Computed values

With DFT (r2SCAN), we obtain for fluorine-site chlorine in AgCrTeF2 (P2/m) (1/12 substitution) a DOS within ~0.4 eV of EF of 0.202 states/eV per atom, a spin polarisation near the Fermi level of 49.27 %, a total magnetization of the cell of 20.39 μ_B and a maximum atom-resolved spin moment of 2.958 μ_B.
With DFT-PBEsol, we obtain for lead-site silver in PtPb2 (I4/mcm) (1/16 substitution) a DOS within ~0.4 eV of EF of 0.482 states/eV per atom.
Calculations on yttrium-site titanium (site 2 of 2) in YSi3 (I4/mmm) (with 12.5% titanium) with DFT-PBEsol yield a DOS within ~0.4 eV of EF of 0.415 states/eV per atom.
Calculations on Al4Zr4Te3Se (I4mm) with DFT (r2SCAN) yield a DOS within ~0.4 eV of EF of 0.650 states/eV per atom and an enthalpy of mixing ΔH_mix from the P4/nmm end members AlZrTe and AlZrSe of 11.49 meV/atom.
With DFT-PBEsol, we obtain for Li substituting for Cu in γ-TiCu (P4/nmm) (12.5% Li) a DOS within ~0.4 eV of EF of 0.608 states/eV per atom.
With r2SCAN+SOC, we obtain for ScRhIn5 (P4/mmm) a DOS within ~0.4 eV of EF of 0.328 states/eV per atom.
With WC, we obtain for Sc4GaC2Bi (P-6m2) a DOS within ~0.4 eV of EF of 0.422 states/eV per atom.
With DFT (r2SCAN), we obtain for hafnium-site zirconium in Hf2MnCo3 (P63/mmc) (1/12 substitution) (remark: not the ground state) a DOS within ~0.4 eV of EF of 0.894 states/eV per atom, a spin polarisation near the Fermi level of -26.54 %, a total magnetization of the cell of 30.25 μ_B and a maximum atom-resolved spin moment of 2.904 μ_B.
With OFR2, we obtain for Pd6InSb (P-6m2) a DOS within ~0.4 eV of EF of 0.450 states/eV per atom.
With v2-sregTM, we obtain for NiCu3 (C2/m) (remark: doubtful: the average over energy may be far from the value at the Fermi level itself, and can even change the other way) a DOS within ~0.4 eV of EF of 0.500 states/eV per atom.
With v2-sregTM, we obtain for a neutral sulfur-on-hafnium antisite defect (site 1 of 2) in Hf2TaS3Se3 (P3m1) (36-atom simulation cell) a DOS within ~0.4 eV of EF of 0.254 states/eV per atom.
With BEEF-vdW, we obtain for Ba5SnGe2 (Fmmm) a DOS within ~0.4 eV of EF of 0.569 states/eV per atom.
Calculations on a neutral vacancy on the scandium sublattice in Mg2Sc6C (Fm-3m) (36-atom simulation cell) with DFT (r2SCAN) yield a DOS within ~0.4 eV of EF of 0.996 states/eV per atom.
With r2SCAN+SOC, we obtain for Pt7Cu (Fm-3m) a DOS within ~0.4 eV of EF of 1.066 states/eV per atom.
With DFT (r2SCAN), we obtain for a neutral vacancy on the oxygen sublattice (site 2 of 4) in Sr3Zr2RuO9 (P4/mmm) (30-atom simulation cell) a DOS within ~0.4 eV of EF of 0.137 states/eV per atom, a spin polarisation near the Fermi level of -78.65 %, a total magnetization of the cell of 2.031 μ_B and a maximum atom-resolved spin moment of 0.684 μ_B.
With hybrid DFT (HSE06), we obtain for Mn2Fe2Pd3 (Imm2) a DOS within ~0.4 eV of EF of 0.318 states/eV per atom, a spin polarisation near the Fermi level of -32.87 % and a maximum atom-resolved spin moment of 3.875 μ_B.